Compound & Symmetry & Method & Atomic volume [Å3/atom] \\
\hline
NbSbTi$_{6}$ & Amm2 & r2SCAN & 18 \\